Si/Ti-terminated TiSi(210) with one Ti atom 3.1 Å below the surface replaced by In, cell axes ordered b < c < a by RPBE on rescaled rev-vdW-DF2 geometries (remark: the same calculation in rev-vdW-DF2 missed its lab check on pure metals) => substitutional impurity formation energy (μ_In set by gaseous InH3 minus 3/2 H2, μ_Ti by bulk solid Ti) 1.86 eV, energy of the impurity at this site relative to the same kind of site 5.1 Å deep (negative means more stable here) -0.45 eV
Mg substituted for one Si atom 0.3 Å below the Si-terminated C49-TiSi2(021) surface, axes a < c < b by r²SCAN+rVV10 on rescaled rev-vdW-DF2 geometries (remark: the same calculation in rev-vdW-DF2 missed its lab check on pure metals; the real surface would probably be partly covered by its own adatoms) => energy to replace one silicon atom with magnesium using the elemental solids as reservoirs 0.13 eV, energy of the impurity at this site relative to the same kind of site 5.1 Å deep (negative means more stable here) -1.04 eV
Ni2Si(100) (δ phase, Ni termination) with Pd on one top-plane Ni site, b < a < c setting by r²SCAN+rVV10 on rescaled rev-vdW-DF2 geometries (remark: the same calculation in rev-vdW-DF2 missed its lab check on pure metals; the clean slab may be magnetic) => reaction energy for substituting Pd for Ni, consuming solid Pd and forming ferromagnetic solid Ni -0.45 eV
substitutional In at the Ni site 1.4 Å below the Al-terminated NiAl(100) surface, In moves off-site on relaxation by BEEF-vdW on rescaled rev-vdW-DF2 geometries (remark: the same calculation in rev-vdW-DF2 missed its lab check on pure metals; the clean slab may be magnetic; metastable, as the impurity lies over 1 eV lower away from the site) => In_Ni defect formation energy with chemical potentials from gas-phase InH3 minus 3/2 H2 for In and the ferromagnetic elemental solid for Ni 0.34 eV
TiN(100) surface with one top-plane N atom replaced by Ag, Ag moves off-site on relaxation by r²SCAN+rVV10 on rescaled rev-vdW-DF2 geometries (remark: the same calculation in rev-vdW-DF2 missed its lab check on pure metals) => E_sub(Ag_N), references solid Ag and gaseous NH3 − 3/2 H2 2.70 eV, energy of the impurity at this site relative to the same kind of site 4.3 Å deep (negative means more stable here) -5.89 eV
amorphous TaB2 with one Ta atom replaced by Sn, averaged over sites by PBEsol on r²SCAN geometries (remark: not checked against measurements; a learned potential made the glass) => substitution energy relative to bulk Sn and bulk Ta 4.50 eV
Na on Zr's site in amorphous ZrB2, mean over sites by r2SCAN (remark: not checked against measurements; a learned potential made the glass) => substitution energy relative to bulk Na and bulk Zr 2.83 eV
one Ir-for-Al substitution 2.8 Å deep in RuAl(100) with Al termination by r²SCAN+rVV10 on rescaled rev-vdW-DF2 geometries (remark: the same calculation in rev-vdW-DF2 missed its lab check on pure metals) => energy to replace one aluminum atom with iridium using the elemental solids as reservoirs 2.30 eV, energy of the impurity at this site relative to the same kind of site 5.8 Å deep (negative means more stable here) -0.03 eV
Na on Ni's site in amorphous Ni50Ta50, mean over sites by r2SCAN (remark: not checked against measurements; a learned potential made the glass; only 2 sites gave a value) => substitution energy relative to bulk Na and bulk Ni 3.76 eV
Mo in place of one Ta atom 0.9 Å below the N-terminated ε-TaN(10-11) surface by BEEF-vdW on rescaled rev-vdW-DF2 geometries (remark: the same calculation in rev-vdW-DF2 missed its lab check on pure metals) => energy to replace one tantalum atom with molybdenum using the elemental solids as reservoirs 1.20 eV, energy of the impurity at this site relative to the same kind of site 3.3 Å deep (negative means more stable here) -0.03 eV
amorphous Cu50Zr50 with one Zr atom replaced by P, averaged over sites by RPBE on r²SCAN geometries (remark: not checked against measurements; a learned potential made the glass; only 1 site gave a value) => substitution energy relative to bulk P and bulk Zr -0.55 eV
substitutional Cu impurity at a lattice site 4.4 Å beneath the (10-11) surface of Ru by r²SCAN+rVV10 on rescaled rev-vdW-DF2 geometries (remark: the same calculation in rev-vdW-DF2 missed its lab check on pure metals) => energy to replace one ruthenium atom with copper using the elemental solids as reservoirs 0.88 eV
one Sb atom filling a single Ni vacancy 0.1 Å beneath the Ni/Si-terminated (010) facet of NiSi, Sb relaxes to an off-site position, axes chosen so that b < a < c by BEEF-vdW on rescaled rev-vdW-DF2 geometries (remark: the same calculation in rev-vdW-DF2 missed its lab check on pure metals) => Sb_Ni defect formation energy with chemical potentials from gas-phase SbH3 minus 3/2 H2 for Sb and the ferromagnetic elemental solid for Ni -1.10 eV, energy of the impurity at this site relative to the same kind of site 5.0 Å deep (negative means more stable here) -4.17 eV
substitutional Rh impurity at a lattice site 4.5 Å beneath the (111) surface of Pd by r²SCAN+rVV10 on rescaled rev-vdW-DF2 geometries (remark: the same calculation in rev-vdW-DF2 missed its lab check on pure metals) => energy to replace one palladium atom with rhodium using the elemental solids as reservoirs 0.29 eV
Ru/Si-terminated CsCl-type RuSi(110) with one Ru atom replaced by Rh at a depth of 4.2 Å by r²SCAN+rVV10 on rescaled rev-vdW-DF2 geometries (remark: the same calculation in rev-vdW-DF2 missed its lab check on pure metals) => energy to replace one ruthenium atom with rhodium using the elemental solids as reservoirs 0.01 eV
substitutional Rh impurity at a lattice site 2.2 Å beneath the (110) surface of W by BEEF-vdW on rescaled rev-vdW-DF2 geometries (remark: the same calculation in rev-vdW-DF2 missed its lab check on pure metals) => energy to replace one tungsten atom with rhodium using the elemental solids as reservoirs 0.80 eV, energy of the impurity at this site relative to the same kind of site 4.4 Å deep (negative means more stable here) -0.05 eV
one Pd-for-Si substitution 3.2 Å deep in Mo3Si(110) with Si termination by BEEF-vdW on rescaled rev-vdW-DF2 geometries (remark: the same calculation in rev-vdW-DF2 missed its lab check on pure metals) => energy to replace one silicon atom with palladium using the elemental solids as reservoirs 1.51 eV
substitutional Rh impurity at a lattice site 2.5 Å beneath the (110) surface of Cu by rev-vdW-DF2 (remark: this method missed its lab check on pure metals) => energy to replace one copper atom with rhodium using the elemental solids as reservoirs 0.15 eV, energy of the impurity at this site relative to the same kind of site 3.7 Å deep (negative means more stable here) 0.20 eV
one I-for-Sc substitution 2.6 Å deep in ScSi(010) with Sc termination, lattice constants c < a < b by r²SCAN+rVV10 on rescaled rev-vdW-DF2 geometries (remark: the same calculation in rev-vdW-DF2 missed its lab check on pure metals) => substitution energy of I for Sc (I referenced to gas-phase HI minus ½ H2, Sc to solid Sc) 4.22 eV
Ir in place of one Al atom 1.1 Å below the Al-terminated Al3Ta(110) surface by RPBE on rescaled rev-vdW-DF2 geometries (remark: the same calculation in rev-vdW-DF2 missed its lab check on pure metals) => energy to replace one aluminum atom with iridium using the elemental solids as reservoirs -0.24 eV, energy of the impurity at this site relative to the same kind of site 4.0 Å deep (negative means more stable here) -0.71 eV
Ti in place of one Mo atom 2.5 Å below the Mo(111) surface by RPBE on rescaled rev-vdW-DF2 geometries (remark: the same calculation in rev-vdW-DF2 missed its lab check on pure metals) => energy to replace one molybdenum atom with titanium using the elemental solids as reservoirs -0.57 eV, energy of the impurity at this site relative to the same kind of site 5.2 Å deep (negative means more stable here) -0.04 eV
single Nb-for-Mo substitution 1.2 Å deep in the Si-terminated (10-11) slab of hexagonal MoSi2 by rev-vdW-DF2 (remark: this method missed its lab check on pure metals) => energy to replace one molybdenum atom with niobium using the elemental solids as reservoirs -0.14 eV, energy of the impurity at this site relative to the same kind of site 4.6 Å deep (negative means more stable here) 0.05 eV
one Nb-for-Si substitution 0.4 Å deep in ZrSi2(021) with Si termination, c < a < b setting, Nb moves off the lattice site on relaxation by RPBE on rescaled rev-vdW-DF2 geometries (remark: the same calculation in rev-vdW-DF2 missed its lab check on pure metals; metastable, as a structure with a displaced host atom lies lower) => energy to replace one silicon atom with niobium using the elemental solids as reservoirs 2.17 eV, energy of the impurity at this site relative to the same kind of site 5.3 Å deep (negative means more stable here) -0.24 eV
amorphous Ni50Ta50 with one Ni atom replaced by Y, averaged over sites by RPBE on r²SCAN geometries (remark: not checked against measurements; a learned potential made the glass; only 2 sites gave a value) => substitution energy relative to bulk Y and bulk Ni 2.39 eV
amorphous Ta75Si25 with one Ta atom replaced by Pd, averaged over sites by r2SCAN (remark: not checked against measurements; a learned potential made the glass) => substitution energy relative to bulk Pd and bulk Ta -0.33 eV
Pt on Ru's site in amorphous Ru46W28N26, mean over sites by r2SCAN (remark: not checked against measurements; a learned potential made the glass; the glass settled further at some sites; only 2 sites gave a value) => substitution energy relative to bulk Pt and bulk Ru 0.08 eV
amorphous Ru50Ti50 with one Ti atom replaced by Ga, averaged over sites by PBEsol on r²SCAN geometries (remark: not checked against measurements; a learned potential made the glass; only 1 site gave a value) => substitution energy relative to bulk Ga and bulk Ti -0.01 eV
substitutional Nb impurity at a lattice site 2.2 Å beneath the (0001) surface of Ti by BEEF-vdW on rescaled rev-vdW-DF2 geometries (remark: the same calculation in rev-vdW-DF2 missed its lab check on pure metals; magnetic, but relaxed without spin) => energy to replace one titanium atom with niobium using the elemental solids as reservoirs 0.33 eV